Formula & Space group & Case & Functional & Result \\
\hline
InAuHf & P6̄m2 & (112̄0) surface, t_film = 7.0 Å & r²SCAN & mean distance to the nearest neighbour 2.821 Å; distance between the film's outermost nuclei 5.340 Å; shortest distance between two atoms 2.684 Å \\
Pt₂MoSi₂Ge & - & thin (010)-oriented layer, approximately 9 Å thick, indexed in the ordered unit cell, with Sn on the outermost Si sites & GGA-PBEsol & mean distance to the nearest neighbour 2.481 Å; height between the outermost atoms 9.214 Å; distance from a replaced site to the nearest atom of the rest of the film 2.689 Å \\
PtInF6 & C2/m & sheet, 2 layers & r²SCAN+D3(BJ) & mean distance to the nearest neighbour 1.999 Å; height between the outermost atoms 6.636 Å; mean spacing of the layers 4.107 Å \\
Cd₃Gd & P6₃/mmc & (0001) surface, t_film = 7.4 Å & GGA-PBEsol & mean distance to the nearest neighbour 3.083 Å; distance between the film's outermost nuclei 5.103 Å; shortest distance between two atoms 3.037 Å \\